According to RPBE//rev-vdW-DF2, the reaction Si(CH3)2(OH)* → Si(CH3)(OH)* + CH3* on Ru(0001) has an activation barrier from the adsorbed reactant of 0.33 eV. According to RPBE//rev-vdW-DF2, the reaction Ti(NH2)(Cp)* → TiCp(NH)* + H* on N/Ti-terminated TiN(100) has an activation barrier from the adsorbed reactant of 1.08 eV. According to r²SCAN+rVV10//rev-vdW-DF2, the reaction SiHCl2* → SiCl2* + H* on Si-terminated NiSi2(111) (remark: the same calculation in rev-vdW-DF2 missed its lab check) has an activation barrier from the adsorbed reactant of 0.97 eV. At the r²SCAN+rVV10//rev-vdW-DF2 level, the fragmentation (CH$_{3}$)$_{3}$CN(a) → CH$_{3}$C(CH$_{3}$)N(a) + CH$_{3}$(a) on (10-11)-oriented ε-TaN with nitrogen termination (remark: the same calculation in rev-vdW-DF2 missed its lab check) shows an activation barrier from the adsorbed reactant of 1.15 eV. At the RPBE//rev-vdW-DF2 level, the surface reaction cyclo[CH$_{2}$CH$_{2}$CH$_{2}$CH$_{2}$CH](ads) → cyclo[CH$_{2}$CH$_{2}$CH$_{2}$CHCH](ads) + H(ads) on RhAl(110) with mixed Al/Rh termination shows an activation barrier from the adsorbed reactant of 0.39 eV. According to RPBE//rev-vdW-DF2, the reaction CH3CHCH2* → CH3CHCH* + H* on Si-terminated IrSi(011) (axes b < a < c) has an activation barrier from the adsorbed reactant of 0.77 eV and an energy of the transition state relative to the gas-phase reactant of 0.53 eV. At the rev-vdW-DF2 level, the reaction MoO* → Mo* + O* on Mo/N-terminated β-Mo2N(001) (remark: this method missed its lab check; the saddle has no imaginary mode on a rigid slab) shows an activation barrier from the adsorbed reactant of 1.17 eV. At the rev-vdW-DF2 level, CH$_{3}$CH$_{2}$OH* → CH$_{3}$CH$_{2}$O* + H* on Mo(110) precovered with 10.7 F/nm² (lateral cell area: 1.12 nm²) (remark: this method missed its lab check on clean surfaces' barriers; the layer has a lower arrangement that the search missed; the barrier may be too high, as the path starts above the reactants' lowest state) shows an activation barrier from the adsorbed reactant of 0.82 eV, a reverse activation barrier from the separately adsorbed products of 1.89 eV and an energy of the transition state less that on the clean surface, both relative to the gas of 0.24 eV. According to RPBE//rev-vdW-DF2, the fragmentation of adsorbed CH$_{3}$C(C)C(CH$_{2}$)CH$_{2}$ into CH$_{2}$CCH$_{2}$ and CH$_{3}$CC adspecies on Al-terminated RuAl(100) has an activation barrier from the adsorbed reactant of 1.46 eV. At the rev-vdW-DF2 level, the decomposition of adsorbed Zn(C$_{2}$H$_{5}$)(hfac) to adsorbed Zn(C$_{2}$H$_{5}$) and adsorbed hfac on Cu(111) (hfac: hexafluoroacetylacetonate) (remark: this method missed its lab check; the top lies below the separated reactants or products) shows an activation barrier from the adsorbed reactant of 0.24 eV and an energy of the transition state relative to the gas-phase reactant of -0.88 eV. At the r²SCAN+rVV10//rev-vdW-DF2 level, CH$_{2}$C(CH$_{2}$)NH$_{2}$(ads) → CH$_{2}$C(CH$_{2}$)NH(ads) + H(ads) on Si-terminated CoSi$_{2}$(111) (remark: the same calculation in rev-vdW-DF2 missed its lab check) shows an activation barrier from the adsorbed reactant of 0.95 eV. At the r²SCAN+rVV10//rev-vdW-DF2 level, the reaction Al(Cp)* → Al* + (Cp)* on Al-terminated γ-TiAl(110) (remark: the same calculation in rev-vdW-DF2 missed its lab check; the energy of spin polarization is rev-vdW-DF2's; the slab's lower magnetic state isn't used) shows an activation barrier from the adsorbed reactant of 1.28 eV and an energy of the transition state relative to the gas-phase reactant of -1.17 eV. According to r²SCAN+rVV10//rev-vdW-DF2, MoBr$_{2}$(ads) → MoBr(ads) + Br(ads) on Si-terminated Mo$_{3}$Si(110) (remark: the same calculation in rev-vdW-DF2 missed its lab check) has an activation barrier from the adsorbed reactant of 0.45 eV. At the r²SCAN+rVV10//rev-vdW-DF2 level, the reaction Al(CH3CH(CH3)O)(N(CH3)2)* → Al(N(CH3)2)* + CH3CH(CH3)O* on Al-terminated Al3Ti(110) (remark: the same calculation in rev-vdW-DF2 missed its lab check) shows an activation barrier from the adsorbed reactant of 1.12 eV. According to rev-vdW-DF2, the surface reaction AlH(N(CH$_{3}$)$_{3}$)(ads) → AlH(ads) + N(CH$_{3}$)$_{3}$(ads) on Pt(111) (remark: this method missed its lab check; a pose with a barely broken bond is lower) has an activation barrier from the adsorbed reactant of 0.70 eV. At the r²SCAN+rVV10//rev-vdW-DF2 level, the elementary step CH$_{3}$O* + * → HCHO* + H* on θ-CuAl$_{2}$(001) with Al termination (remark: the same calculation in rev-vdW-DF2 missed its lab check) shows an activation barrier from the adsorbed reactant of 1.59 eV. At the rev-vdW-DF2 level, the breakup of surface-bound SiClI into surface-bound SiI and Cl fragments on (021)-oriented, Si-terminated C49 TiSi$_{2}$ (crystal axes chosen so that a < c < b) (remark: this method missed its lab check; the saddle has no imaginary mode on a rigid slab; the surface itself rearranges) shows an activation barrier from the adsorbed reactant of 0.21 eV. According to r²SCAN+rVV10//rev-vdW-DF2, Hf(NH)I$_{4}$* dissociation to Hf(NH)I$_{3}$* + I* on the HfN(100) surface exposing both Hf and N (remark: the same calculation in rev-vdW-DF2 missed its lab check; the program warned about an electronic state) has an activation barrier from the adsorbed reactant of 0.33 eV. According to r²SCAN+rVV10//rev-vdW-DF2, scission of surface-bound CH$_{3}$CC into surface-bound CH$_{3}$C and a carbon adatom on Rh(111) (remark: the same calculation in rev-vdW-DF2 missed its lab check; the slab's lower magnetic state isn't used) has an activation barrier from the adsorbed reactant of 0.67 eV. At the r²SCAN+rVV10//rev-vdW-DF2 level, the reaction Ir(Me-amd)(CO)* → Ir(Me-amd)* + CO* on Al/Ir-terminated IrAl(110) (Me-amd: N,N'-dimethylacetamidinate) (remark: the same calculation in rev-vdW-DF2 missed its lab check) shows an activation barrier from the adsorbed reactant of 1.13 eV. At the optB88-vdW//rev-vdW-DF2 level, CH$_{3}$CH$_{2}$NHCH$_{3}$* dissociation to CH$_{3}$NHCH$_{2}$CH$_{2}$* + H* on the NiSi(111) surface exposing both Ni and Si (remark: the same calculation in rev-vdW-DF2 missed its lab check) shows an activation barrier from the adsorbed reactant of 1.48 eV and an energy of the transition state relative to the gas-phase reactant of -0.11 eV. According to r²SCAN+rVV10//rev-vdW-DF2, Al(Me-amd)Cl* → Al(Me-amd)* + Cl* on the Al/Co-terminated CoAl(110) surface (Me-amd: N,N'-dimethylacetamidinate) (remark: the same calculation in rev-vdW-DF2 missed its lab check; the slab's lower magnetic state isn't used) has an activation barrier from the adsorbed reactant of 0.17 eV. At the rev-vdW-DF2 level, Ir(CH$_{2}$CHCHCH$_{2}$)* → Ir(CH$_{2}$CHCCH$_{2}$)* + H* on Ir(111) (remark: this method missed its lab check) shows an activation barrier from the adsorbed reactant of 0.85 eV. At the optB88-vdW//rev-vdW-DF2 level, the reaction Al(N(CH3)2)2Br* → Al(N(CH3)2)2* + Br* on Al-terminated Al3Ta(110) (remark: the same calculation in rev-vdW-DF2 missed its lab check; the top lies below the separated reactants or products) shows an activation barrier from the adsorbed reactant of 0.53 eV and an energy of the transition state relative to the gas-phase reactant of -2.64 eV.